Calculated properties

As1 Bi3 Ga3 In1 (No. 160); PBEsol; electronic density of states near the Fermi level (within about 0.2 eV): 0.136 states/eV per atom; G_H: 19.21 GPa; E_VRH: 50.22 GPa; c11: 70.09 GPa; c12: 31.03 GPa; c13: 26.43 GPa
δ-AuSn (No. 194), -1.2% biaxial strain in the (0001) plane; HSE06; computed energy gap: 0.0 eV [expt.: unstrained AuSn (B8_1, P63/mmc): band gap 0 eV (a metal, no gap)]
corundum vanadium sesquioxide (No. 167), -3% biaxial strain in the (10-10) plane, other dimensions held; vdW-DF-cx; electronic density of states near the Fermi level (within about 0.2 eV): 0.432 states/eV per atom; degree of spin polarisation around E_F: 20.94 %; maximum spin magnetic moment on a single atom: 0.876 μB [expt.: unstrained V2O3 (R-3c): ordered moment 1.2 μB (for V)]
Bi1 Ga1 O6 S1 (No. 149); r2SCAN; computed energy gap: 2.9 eV
Ge2SSe2Te (P3m1), on the lattice of Pt2SSe2Te; rVV10; softest optical mode frequency at q = 0 (negative if unstable): 44.84 1/cm
As4 Li6 Lu1 Y1 (No. 12), +2% biaxial strain in the (100) plane; DD-RSH-CAM+SOC; computed smallest direct gap: 0.595 eV
Pb4 S1 Se1 Te2 (No. 160); HSE06; computed energy gap: 1.0 eV
Cu2 Hg1 La1 Si1 (No. 107), on the lattice of LaZn2HgSi; HSE06 (remark: without LO-TO splitting); top zone-centre optical mode: 285 1/cm
Ba1 Ca3 Zn2 (No. 99); PET-OMat-S (machine-learned potential); K_0: 20 GPa
Ca2ScO3 (Immm); optB86b-vdW; mean atomic volume: 13 Å³/atom
Cr6 Hf2 Ta3 Zr1 (No. 65); optB88-vdW; electronic density of states near the Fermi level (within about 0.4 eV): 1.339 states/eV per atom; degree of spin polarisation around E_F: -33.60 %; maximum spin magnetic moment on a single atom: 1.125 μB
Ba4 Bi1 O10 P3 (No. 1); HSE06; computed smallest direct gap: 3.555 eV
Al1 H5 K2 (No. 123); PET-OMAD-S (machine-learned potential); softest optical mode frequency at q = 0 (negative if unstable): 102.6 1/cm
Au3 Se2 Ta1 Te2 (No. 35); r2SCAN; E_form: -0.3 eV per atom
Al1 In4 P3 Sb2 (No. 44), at 8 GPa; HLE17; computed smallest direct gap: 0.773 eV
Zr3TiSe8 (R-3m); r2SCAN+D3(BJ) (remark: without LO-TO splitting); top zone-centre optical mode: 275 1/cm